Relaxed structures from a DFT study of these cases:
- atomic Cl on the Si-terminated C49-TiSi2(021) surface; axes a < c < b, 1.2 Cl atoms/nm²
- subsurface interstitial Cl under the Si-terminated C49-TiSi2(021) surface; axes a < c < b, 1.2 Cl atoms/nm²
- inward diffusion of Cl at the Si-terminated C49-TiSi2(021) surface; axes a < c < b, 1.2 Cl atoms/nm²
- outward diffusion of Cl at the Si-terminated C49-TiSi2(021) surface; axes a < c < b, 1.2 Cl atoms/nm²
- the transition state for diffusion of Cl into the Si-terminated C49-TiSi2(021) surface; axes a < c < b, 1.2 Cl atoms/nm²

They can include metastable forms, forms that only their symmetry keeps from distorting, and reference structures, such as a clean host or a free molecule. Many lattices were held, and may come from another functional. Learned potentials proposed many of the starting structures, and made any amorphous part.

A slab (1 Cl, 48 Si and 24 Ti atoms), relaxed in rev-vdW-DF2 with the first 24 atoms held:
73
Lattice="9.3262 0 0 -3.2944 8.7249 0 0 0 25.3" pbc="T T F"
Si 5.663 0.383 5.5
Si 7.674 3.291 5.5
Si 0.358 6.2 5.5
Si 3.088 2.163 5.871
Si 5.099 5.072 5.871
Si -2.217 7.98 5.871
Ti 8.273 0.728 6.526
Ti 0.958 3.636 6.526
Ti 2.968 6.545 6.526
Ti 5.544 2.615 6.798
Ti -1.771 5.523 6.798
Ti 0.239 8.431 6.798
Si 1.403 1.179 7.454
Si 3.414 4.087 7.454
Si 5.425 6.996 7.454
Si 6.144 0.051 7.824
Si 8.154 2.959 7.824
Si 0.839 5.868 7.824
Si 4.296 1.328 8.66
Si 6.307 4.237 8.66
Si -1.009 7.145 8.66
Si 9.037 0.2 9.031
Si 1.721 3.109 9.031
Si 3.732 6.017 9.031
Ti 6.913 1.667 9.704
Ti -0.403 4.577 9.703
Ti 1.609 7.486 9.704
Ti 2.173 0.645 10.006
Ti 4.185 3.555 10.006
Ti 6.195 6.463 10.007
Si 0.046 2.117 10.627
Si 2.057 5.026 10.627
Si 4.067 7.934 10.629
Si 4.778 0.995 10.993
Si 6.786 3.9 10.99
Si -0.525 6.815 10.99
Si 2.946 2.262 11.849
Si 4.965 5.164 11.864
Si -2.35 8.073 11.865
Si 7.668 1.145 12.227
Si 0.357 4.052 12.218
Si 2.365 6.963 12.227
Ti -1.763 5.517 12.845
Ti 5.549 2.609 12.863
Ti 0.246 8.429 12.863
Ti 0.81 1.589 13.135
Ti 2.821 4.497 13.135
Ti 4.837 7.402 13.122
Si 6.005 0.147 13.823
Si 8.013 3.069 13.81
Si 0.686 5.961 13.81
Si 3.427 1.929 14.175
Si 5.492 4.817 14.201
Si -1.839 7.702 14.201
Si 8.91 0.267 14.986
Si 1.59 3.198 14.99
Si 3.625 6.112 14.986
Si 6.297 2.135 15.466
Si -1.058 5.03 15.484
Si 0.955 7.896 15.467
Ti 2.075 0.682 15.978
Ti 4.116 3.636 15.978
Ti 6.116 6.518 16.005
Ti -0.552 2.531 16.266
Ti 1.459 5.438 16.265
Ti 3.454 8.359 16.312
Si 4.488 1.196 16.829
Si 6.676 3.998 17.047
Si -0.654 6.884 17.048
Si 9.159 0.134 17.306
Si 1.825 3.036 17.311
Si 3.836 5.927 17.306
Cl 5.632 0.409 18.5

A slab (1 Cl, 48 Si and 24 Ti atoms), relaxed in rev-vdW-DF2 with the first 24 atoms held:
73
Lattice="9.3262 0 0 -3.2944 8.7249 0 0 0 25.3" pbc="T T F"
Si 5.663 0.383 5.5
Si 7.674 3.291 5.5
Si 0.358 6.2 5.5
Si 3.088 2.163 5.871
Si 5.099 5.072 5.871
Si -2.217 7.98 5.871
Ti 8.273 0.728 6.526
Ti 0.958 3.636 6.526
Ti 2.968 6.545 6.526
Ti 5.544 2.615 6.798
Ti -1.771 5.523 6.798
Ti 0.239 8.431 6.798
Si 1.403 1.179 7.454
Si 3.414 4.087 7.454
Si 5.425 6.996 7.454
Si 6.144 0.051 7.824
Si 8.154 2.959 7.824
Si 0.839 5.868 7.824
Si 4.296 1.328 8.66
Si 6.307 4.237 8.66
Si -1.009 7.145 8.66
Si 9.037 0.2 9.031
Si 1.721 3.109 9.031
Si 3.732 6.017 9.031
Ti 6.915 1.666 9.703
Ti -0.4 4.576 9.703
Ti 1.611 7.483 9.705
Ti 2.174 0.646 10.004
Ti 4.187 3.555 10.007
Ti 6.195 6.461 10.007
Si 0.047 2.117 10.631
Si 2.062 5.026 10.637
Si 4.069 7.929 10.637
Si 4.778 1 10.985
Si 6.788 3.904 10.989
Si -0.531 6.81 10.985
Si 2.945 2.268 11.86
Si 4.958 5.169 11.864
Si -2.366 8.076 11.86
Si 7.673 1.14 12.225
Si 0.36 4.052 12.225
Si 2.373 6.956 12.24
Ti 0.249 8.425 12.826
Ti 5.55 2.603 12.85
Ti -1.758 5.521 12.85
Ti 0.81 1.589 13.132
Ti 2.836 4.506 13.157
Ti 4.829 7.389 13.157
Si 6 0.147 13.823
Si 8.004 3.063 13.816
Si 0.698 5.968 13.823
Si 3.464 1.875 14.181
Si 5.487 4.803 14.192
Si -1.815 7.73 14.181
Si 8.919 0.274 14.988
Si 1.61 3.192 14.988
Si 3.709 6.033 15.184
Si 0.952 7.939 15.418
Si 6.287 2.1 15.474
Si -1.028 5.009 15.474
Ti 2.096 0.7 15.99
Ti 4.124 3.499 15.973
Ti 6.225 6.54 15.973
Ti -0.539 2.521 16.27
Ti 1.466 5.484 16.305
Ti 3.43 8.324 16.305
Si 4.646 1.083 16.978
Si -0.656 6.904 16.978
Si 6.707 3.959 17.08
Si 9.109 0.095 17.302
Si 1.846 3.078 17.302
Si 4.626 5.398 17.585
Cl 2.624 6.783 18.172

A slab (1 Cl, 48 Si and 24 Ti atoms), relaxed in rev-vdW-DF2 with the first 24 atoms held:
73
Lattice="9.3262 0 0 -3.2944 8.7249 0 0 0 25.3" pbc="T T F"
Si 5.663 0.383 5.5
Si 7.674 3.291 5.5
Si 0.358 6.2 5.5
Si 3.088 2.163 5.871
Si 5.099 5.072 5.871
Si -2.217 7.98 5.871
Ti 8.273 0.728 6.526
Ti 0.958 3.636 6.526
Ti 2.968 6.545 6.526
Ti 5.544 2.615 6.798
Ti -1.771 5.523 6.798
Ti 0.239 8.431 6.798
Si 1.403 1.179 7.454
Si 3.414 4.087 7.454
Si 5.425 6.996 7.454
Si 6.144 0.051 7.824
Si 8.154 2.959 7.824
Si 0.839 5.868 7.824
Si 4.296 1.328 8.66
Si 6.307 4.237 8.66
Si -1.009 7.145 8.66
Si 9.037 0.2 9.031
Si 1.721 3.109 9.031
Si 3.732 6.017 9.031
Ti 6.913 1.661 9.718
Ti -0.402 4.572 9.69
Ti 1.608 7.489 9.718
Ti 2.173 0.642 10.023
Ti 4.186 3.558 9.991
Ti 6.203 6.469 10.007
Si 0.053 2.105 10.637
Si 2.055 5.023 10.618
Si 4.07 7.926 10.642
Si 4.761 1.01 10.998
Si 6.799 3.9 10.975
Si -0.539 6.802 10.983
Si 4.985 5.181 11.847
Si 2.993 2.283 11.874
Si -2.352 8.038 11.937
Si 0.337 4.048 12.202
Si 2.354 6.977 12.238
Si 7.643 1.108 12.252
Ti 5.558 2.644 12.811
Ti -1.741 5.494 12.821
Ti 0.221 8.403 12.841
Ti 0.807 1.597 13.145
Ti 2.824 4.53 13.076
Ti 4.808 7.369 13.202
Si 5.934 0.153 13.832
Si 7.972 3.021 13.795
Si 0.701 5.979 13.852
Si 5.59 4.841 14.193
Si -1.79 7.52 14.324
Cl 2.799 1.165 14.574
Si 1.371 3.427 14.809
Si 4.024 3.172 14.886
Si 9.02 0.161 15.088
Si 3.704 5.936 15.132
Si -1.01 4.917 15.489
Si 6.186 2.081 15.591
Si 1.006 7.758 15.713
Ti 6.172 6.39 16.14
Ti -0.51 2.438 16.195
Ti 3.467 8.289 16.2
Ti 1.522 5.335 16.361
Ti 2.04 0.326 16.652
Si 6.876 3.871 17.15
Si 1.787 2.906 17.248
Si -0.579 6.631 17.175
Si 4.794 0.896 17.269
Ti 4.277 3.55 17.296
Si 5.666 8.724 17.448
Si 3.879 6.084 17.498

A slab (1 Cl, 48 Si and 24 Ti atoms), relaxed in rev-vdW-DF2 with the first 24 atoms held:
73
Lattice="9.3262 0 0 -3.2944 8.7249 0 0 0 25.3" pbc="T T F"
Si 5.663 0.383 5.5
Si 7.674 3.291 5.5
Si 0.358 6.2 5.5
Si 3.088 2.163 5.871
Si 5.099 5.072 5.871
Si -2.217 7.98 5.871
Ti 8.273 0.728 6.526
Ti 0.958 3.636 6.526
Ti 2.968 6.545 6.526
Ti 5.544 2.615 6.798
Ti -1.771 5.523 6.798
Ti 0.239 8.431 6.798
Si 1.403 1.179 7.454
Si 3.414 4.087 7.454
Si 5.425 6.996 7.454
Si 6.144 0.051 7.824
Si 8.154 2.959 7.824
Si 0.839 5.868 7.824
Si 4.296 1.328 8.66
Si 6.307 4.237 8.66
Si -1.009 7.145 8.66
Si 9.037 0.2 9.031
Si 1.721 3.109 9.031
Si 3.732 6.017 9.031
Ti 6.917 1.665 9.705
Ti -0.398 4.574 9.705
Ti 1.609 7.484 9.706
Ti 2.169 0.65 10.008
Ti 4.192 3.563 10.021
Ti 6.189 6.453 10.021
Si 0.046 2.117 10.634
Si 2.062 5.024 10.633
Si 4.07 7.929 10.633
Si 4.767 0.999 10.975
Si 6.788 3.904 10.98
Si -0.535 6.821 10.975
Si 2.943 2.277 11.861
Si -2.374 8.075 11.861
Si 4.992 5.146 11.951
Si 7.671 1.137 12.216
Si 0.362 4.055 12.216
Si 2.345 6.976 12.213
Ti 5.55 2.583 12.833
Ti -1.74 5.528 12.833
Ti 0.201 8.458 12.816
Ti 0.806 1.592 13.152
Ti 2.82 4.525 13.162
Ti 4.805 7.397 13.162
Si 5.971 0.166 13.785
Si 8.015 3.056 13.816
Si 0.67 5.989 13.785
Si 3.451 1.921 14.194
Si -1.862 7.726 14.194
Si 5.759 4.615 14.285
Si 8.9 0.266 15.005
Si 1.611 3.213 15.004
Cl 3.67 6.06 15.243
Si 0.911 7.967 15.342
Si 6.308 2.075 15.5
Si -0.997 4.999 15.5
Ti 2.082 0.71 16
Ti 4.18 3.566 16.017
Ti 6.183 6.463 16.017
Ti 1.48 5.519 16.225
Ti 3.402 8.299 16.225
Ti -0.531 2.516 16.255
Si 4.586 1.062 16.953
Si 6.687 3.974 17.02
Si -0.658 6.968 16.954
Si 9.069 0.089 17.327
Si 1.836 3.118 17.327
Si 1.508 7.553 18.118
Si 3.404 6.241 18.181

A slab (1 Cl, 48 Si and 24 Ti atoms), relaxed in rev-vdW-DF2 with the first 24 atoms held:
73
Lattice="9.3262 0 0 -3.2944 8.7249 0 0 0 25.3" pbc="T T F"
Si 5.663 0.383 5.5
Si 7.674 3.291 5.5
Si 0.358 6.2 5.5
Si 3.088 2.163 5.871
Si 5.099 5.072 5.871
Si -2.217 7.98 5.871
Ti 8.273 0.728 6.526
Ti 0.958 3.636 6.526
Ti 2.968 6.545 6.526
Ti 5.544 2.615 6.798
Ti -1.771 5.523 6.798
Ti 0.239 8.431 6.798
Si 1.403 1.179 7.454
Si 3.414 4.087 7.454
Si 5.425 6.996 7.454
Si 6.144 0.051 7.824
Si 8.154 2.959 7.824
Si 0.839 5.868 7.824
Si 4.296 1.328 8.66
Si 6.307 4.237 8.66
Si -1.009 7.145 8.66
Si 9.037 0.2 9.031
Si 1.721 3.109 9.031
Si 3.732 6.017 9.031
Ti -0.388 4.567 9.531
Ti 6.904 1.658 9.706
Ti 1.615 7.497 9.706
Ti 6.192 6.465 10.011
Ti 2.172 0.66 10.055
Ti 4.171 3.551 10.055
Si 0.008 2.07 10.595
Si 2.087 5.078 10.595
Si 4.073 7.93 10.666
Si 4.85 0.945 11.024
Si 6.756 3.916 11.004
Si -0.553 6.842 11.002
Si -0.301 4.514 11.84
Si 5.018 5.199 11.935
Si -2.367 8.011 11.936
Si 3.11 2.148 12.001
Si 7.674 1.185 12.277
Si 2.329 6.944 12.276
Ti 5.545 2.6 12.933
Cl 1.167 3.489 12.85
Ti 0.253 8.436 12.934
Ti -1.886 5.601 13.107
Ti 4.804 7.423 13.224
Ti 0.784 1.342 13.301
Ti 3.041 4.608 13.3
Si 6.008 0.145 13.909
Si 7.903 3.038 13.965
Si 0.676 6.075 13.965
Si 3.579 1.824 14.398
Si 5.508 4.749 14.397
Si -1.77 7.71 14.397
Si 8.939 0.194 15.177
Si 3.702 6.108 15.176
Si 1.772 3.073 15.326
Si 6.293 2.076 15.607
Si -0.988 4.981 15.62
Si 1.007 7.921 15.608
Ti 2.146 0.644 16.213
Ti 4.176 3.58 16.212
Ti 6.193 6.464 16.18
Ti -0.496 2.504 16.37
Ti 1.502 5.395 16.37
Ti 3.486 8.335 16.409
Si 4.707 1.045 17.197
Si 6.728 3.924 17.168
Si -0.568 6.861 17.169
Si 9.154 0.112 17.491
Si 3.855 5.937 17.49
Si 1.875 3.002 17.628

A slab (1 Cl, 48 Si and 24 Ti atoms), relaxed in rev-vdW-DF2 with the first 24 atoms held:
73
Lattice="9.3262 0 0 -3.2944 8.7249 0 0 0 25.3" pbc="T T F"
Si 5.663 0.383 5.5
Si 7.674 3.291 5.5
Si 0.358 6.2 5.5
Si 3.088 2.163 5.871
Si 5.099 5.072 5.871
Si -2.217 7.98 5.871
Ti 8.273 0.728 6.526
Ti 0.958 3.636 6.526
Ti 2.968 6.545 6.526
Ti 5.544 2.615 6.798
Ti -1.771 5.523 6.798
Ti 0.239 8.431 6.798
Si 1.403 1.179 7.454
Si 3.414 4.087 7.454
Si 5.425 6.996 7.454
Si 6.144 0.051 7.824
Si 8.154 2.959 7.824
Si 0.839 5.868 7.824
Si 4.296 1.328 8.66
Si 6.307 4.237 8.66
Si -1.009 7.145 8.66
Si 9.037 0.2 9.031
Si 1.721 3.109 9.031
Si 3.732 6.017 9.031
Ti 6.916 1.666 9.705
Ti -0.401 4.575 9.703
Ti 1.61 7.484 9.703
Ti 2.174 0.644 10.007
Ti 4.185 3.555 10.004
Ti 6.197 6.463 10.007
Si 0.048 2.112 10.637
Si 2.058 5.025 10.631
Si 4.072 7.934 10.637
Si 4.774 0.994 10.985
Si 6.789 3.907 10.985
Si -0.527 6.812 10.989
Si 2.939 2.26 11.86
Si 4.956 5.177 11.86
Si -2.359 8.078 11.863
Si 7.678 1.139 12.24
Si 0.358 4.049 12.225
Si 2.371 6.96 12.225
Ti 5.554 2.608 12.825
Ti -1.765 5.511 12.849
Ti 0.253 8.43 12.849
Ti 2.821 4.497 13.132
Ti 0.807 1.572 13.157
Ti 4.846 7.414 13.157
Si 6.004 0.152 13.822
Si 8.011 3.055 13.822
Si 0.689 5.972 13.816
Si 3.49 1.913 14.181
Si 5.476 4.784 14.181
Si -1.83 7.712 14.189
Si 1.603 3.182 14.988
Si 3.621 6.101 14.987
Si 9.015 0.214 15.188
Si 6.256 2.122 15.417
Si -1.027 5.008 15.472
Si 0.983 7.918 15.475
Ti 2.203 0.721 15.972
Ti 4.107 3.608 15.99
Ti 6.136 6.408 15.972
Ti -0.593 2.508 16.305
Ti 1.473 5.43 16.27
Ti 3.477 8.394 16.306
Si 4.648 1.089 16.977
Si 6.657 3.992 16.977
Si -0.608 6.866 17.081
Si 1.792 3.002 17.301
Si 3.857 5.988 17.301
Si -2.676 8.296 17.595
Cl 7.923 0.97 18.168
